Within HSE06, an O vacancy with added 2 H near the interface of amorphous Al2O3 on ZnO(11-20) (0.5 Å into the ZnO from interface 1) (remark: one site in one model; the passivant doesn't stay bonded at the defect; a nearby site is lower; a lower state of another sort isn't counted; not checked against measurements) is found to have a binding energy (positive if bound) relative to 2 free H atoms (Fermi level at the VBM of ZnO) of 9.18 eV and a binding energy (positive if bound) relative to 2 free H atoms (Fermi level at mid-gap of ZnO) of 6.65 eV.
Within r2SCAN, a Si vacancy with added 2 H near the interface of pseudomorphic Si0.5Ge0.5 on Si(001) (3.4 Å into the Si from interface 1) (remark: one site in one model; not checked against measurements) is found to have a binding energy (positive if bound) relative to 2 free H atoms (charge 0 before and after) of 6.16 eV, a binding energy (positive if bound) relative to 2 free H atoms (charge -2 before and after) of 5.63 eV, a binding energy (positive if bound) relative to 2 free H atoms (Fermi level at the VBM of Si0.5Ge0.5) of 6.16 eV, a binding energy (positive if bound) relative to 2 free H atoms (Fermi level at mid-gap of Si0.5Ge0.5) of 5.95 eV and a binding energy (positive if bound) relative to 2 free H atoms (Fermi level at the CBM of Si0.5Ge0.5) of 5.74 eV.
missing O atom with 2 H atoms added, near the boundary of amorphous HfO₂ on amorphous SiO₂ (1.2 Å into the amorphous HfO2 from interface 1) was studied in HISS (remark: one site in one model; a nearby site is lower; a lower state of another sort isn't counted; not checked against measurements), where its binding energy (positive if bound) relative to 2 free H atoms (charge +1 before and after) equals 4.27 eV.
an O vacancy with added 2 H near the interface of Hf0.5Zr0.5O2/SiO2 on Si(001) (0.1 Å into the amorphous Hf0.5Zr0.5O2 from interface 2, the first interface of SiO2 with Hf0.5Zr0.5O2) was studied in HISS (remark: one site in one model; the defect moves or rebonds away from this site; includes a wider rearrangement of the stack; a lower state of another sort isn't counted; a lower structure may be missing; not checked against measurements), where its binding energy (positive if bound) relative to 2 free H atoms (charge +2 before and after) equals 4.59 eV, its binding energy (positive if bound) relative to 2 free H atoms (Fermi level at the VBM of Si) equals 4.59 eV and its binding energy (positive if bound) relative to 2 free H atoms (Fermi level at mid-gap of Si) equals 5.20 eV.